[HSE06] CaCu2O3 [Cmmm]: electronic permittivity = 4.76, refractive index = 2.18, birefringence = 0.581, reflectance below the gap = 0.138, electronic polarisability = 9.44 Å³ per formula unit
[HSE06] NaPrO2 [I41/amd, No. 141]: electronic permittivity = 3.47, refractive index = 1.86, birefringence = 0.011, reflectance below the gap = 0.091, electronic polarisability = 6.87 Å³ per formula unit
[r2SCAN] ZnSb2O4 [P42/mbc, No. 135]: electronic permittivity = 4.50, ionic permittivity = 6.34, refractive index = 2.12, birefringence = 0.070, reflectance below the gap = 0.129, electronic polarisability = 14.0 Å³ per formula unit
[HSE06] CsLaZnTe3 [Cmcm, No. 63]: electronic permittivity = 5.70, refractive index = 2.39, birefringence = 0.363, reflectance below the gap = 0.168, electronic polarisability = 33.4 Å³ per formula unit